First-principles data

Within r2SCAN, orthorhombic N1 Rh1 Zr3 (space group Cmcm, orthorhombic) is found to have a colour CIELAB (L*) of 77, a colour CIELAB (a*) of 1, a colour CIELAB (b*) of 8 and a colour CIELAB (C*) of 8.
Within r2SCAN, Sn-119 Mossbauer data on rhombohedral Al1 Ca1 Pd4 Sn2 (space group R-3m, rhombohedral) is found to have an isomer shift against CaSnO3 or SnO2 (Sn) of 1.66 mm/s, a quadrupole splitting (Sn) of -0.72 mm/s, a field gradient Vzz (Sn) of 8.66 ×10²¹ V/m² and a field gradient's asymmetry (Sn) of 0.00.
monoclinic Nb1 Ni2 Se2 Te1 (space group P21/m, monoclinic) was studied in r2SCAN+rVV10, where its states at Fermi level with spin-orbit coupling equals 0.38 per eV per atom.
Within r2SCAN, Cu3Ag3Zn2 (space group Amm2) is found to have a reflectance (450 nm) of 63 %, a reflectance (550 nm) of 83 %, a reflectance (633 nm) of 90 % and a reflectance (650 nm) of 90 %.
Within r2SCAN, hexagonal Au6 La2 Si3 (space group P-62m, hexagonal) is found to have a states at Fermi level with spin-orbit coupling of 0.41 per eV per atom.
BaIn2O4 (space group Fd-3m) was studied in r2SCAN shifted to the HSE06 gap, where its refractive index at long wavelengths equals 1.95, its electronic permittivity equals 3.81, its refractive index at 589 nm equals 2.00, its Abbe number equals 25, its onset of direct absorption at 1 per μm equals 3.61 eV and its calculated onset above band gap equals 0.54 eV.
Within r2SCAN, tetragonal Ga3 Ni1 Pt4 Sr2 (space group P-4m2, tetragonal) is found to have a sizes of spin moments (with spin-orbit coupling, Ni) of 0.31 μB and a net spin moment (with spin-orbit coupling) of 0.27 μB per formula unit.
Within r2SCAN, triclinic Li1 O9 P3 Sr1 (space group P-1, triclinic) is found to have an electrons per atom (filled shells, P 3p) of 1.1, a band centre from the valence band top (filled shells, P 3p) of -5.38 eV, an electrons per atom (filled shells, O 2p) of 5.0 and a band centre from the valence band top (filled shells, O 2p) of -2.60 eV.
Within r2SCAN+rVV10, monoclinic C2H5LiS (space group P21/c, monoclinic) is found to have a field gradient Vzz (Li) of 0.137 ×10²¹ V/m², a field gradient's asymmetry (Li) of 0.17, a quadrupole coupling size (Li) of 0.133 MHz, a highest NQR line (Li) of 0.067 MHz, a field gradient Vzz (S) of -22.7 ×10²¹ V/m² and a field gradient's asymmetry (S) of 0.86.
Within r2SCAN, monoclinic Ca1 In2 Ni4 Y2 (space group C2/m, monoclinic) is found to have an interband ε2 (3 eV) of 10 and an interband ε2 (5 eV) of 4.9.
triclinic Cl8 Cu2 Te1 Tl1 (space group P-1, triclinic) was studied in r2SCAN+rVV10 shifted to the HSE06 gap, where its refractive index at long wavelengths equals 2.71, its electronic permittivity equals 7.35, its refractive index at 589 nm equals 2.50, its birefringence at long wavelengths equals 1.094, its birefringence at 589 nm equals 0.530 and its onset of direct absorption at 1 per μm equals 0.76 eV.
orthorhombic Ge1 Ru4 V3 (space group Pmmm, orthorhombic) was studied in r2SCAN, where its unscreened plasma energy of free electrons equals 3.87 eV, its least unscreened plasma energy over polarisations equals 2.36 eV, its lowest plasmon equals 17.77 eV, its sunlight absorbed by an opaque piece equals 40 %, its daylight through a 10 nm film equals 12 % and its width of hyperbolic range equals 0.00 eV.
monoclinic As1 Cs1 Cu1 Rb1 (space group P21/m, monoclinic) was studied in r2SCAN+rVV10, where its mean electron mass equals 0.41 m_e.
Within r2SCAN, monoclinic In5 Ni11 (space group P2/m, monoclinic) is found to have an energy of formation of -0.04 eV/atom.
Within r2SCAN, orthorhombic La1 Sb2 Zn2 (space group Cmcm, orthorhombic) is found to have a states at Fermi level with spin-orbit coupling of 0.36 per eV per atom.
rhombohedral F3 O4 P1 Sn3 (space group R3, rhombohedral) was studied in r2SCAN, where its field gradient Vzz (Sn) equals -25.2 ×10²¹ V/m², its field gradient's asymmetry (Sn) equals 0.33, its field gradient Vzz (P) equals 0.162 ×10²¹ V/m², its field gradient's asymmetry (P) equals 0.00, its field gradient Vzz (F) equals 10.6 ×10²¹ V/m² and its field gradient's asymmetry (F) equals 0.22.
monoclinic Br5 In1 Pb2 (space group P21/c, monoclinic) was studied in HSE06, where its calculated least direct gap equals 3.08 eV, its calculated band gap with spin-orbit coupling equals 2.63 eV and its calculated least direct gap with spin-orbit coupling equals 2.63 eV.
Within r2SCAN+U+rVV10, monoclinic B2 F8 Mn1 (space group C2/m, monoclinic) (remark: elastically unstable) is found to have a density of 3.12 g/cm³.
Within r2SCAN, TiPt14Cu (space group P4/mmm) is found to have an electrons per atom (filled shells, Ti 3d) of 2.7, a band centre from the Fermi level (filled shells, Ti 3d) of -3.08 eV, an electrons per atom (filled shells, Pt 5d) of 8.9, a band centre from the Fermi level (filled shells, Pt 5d) of -3.48 eV, an electrons per atom (filled shells, Cu 3d) of 9.7 and a band centre from the Fermi level (filled shells, Cu 3d) of -2.31 eV.
ullmannite-type PdSbS (space group P213, cubic) was studied in r2SCAN, where its plasma frequency equals 2.44 eV, its rms Fermi velocity equals 3.61 ×10⁵ m/s and its resistivity times mean free path equals 34.0 ×10⁻¹⁶ Ω m².
rhombohedral Co3 Hf2 Sc2 (space group R-3m, rhombohedral) was studied in r2SCAN, where its shear modulus equals 57.9 GPa, its Young's modulus equals 147 GPa, its Poisson ratio equals 0.27, its density equals 8.63 g/cm³, its hydrostatic bulk modulus equals 105 GPa and its universal anisotropy index equals 0.65.
Within r2SCAN+U, monoclinic Ag1 Cu1 F6 Fe1 (space group C2/c, monoclinic) is found to have an energy of formation of -2.03 eV/atom.
orthorhombic Ba1 O1 Sr1 Te1 (space group Cmcm, orthorhombic) was studied in r2SCAN + SOC, where its valence spin splitting equals 0.00 meV, its valence spin splitting coefficient α equals 0.00 eV Å, its conduction spin splitting equals 0.00 meV and its conduction spin splitting coefficient α equals 0.00 eV Å.
rhombohedral Cd1 F6 Re1 (space group R-3, rhombohedral) was studied in r2SCAN, where its energy of formation equals -2.39 eV/atom.